Calculated properties

Crystal & Space group & Case & Method & Calculated band gap [eV] \\
\hline
Ba1 Pd1 Sn3 & #107 & (100) facet, 7.3-Å-thick slab & BEEF-vdW & 0.00 \\